Q: What does r2SCAN+rVV10 give for GeMe4 adsorbed on α-cristobalite SiO2(101) with 4.9 single silanols per nm² (coverage 0.61 per nm², intact)?
A: The shortest nonbonded C···H distance between adsorbate C and surface H is 2.40 Å and the largest change in Ge–C bond distance upon adsorption is 0.012 Å.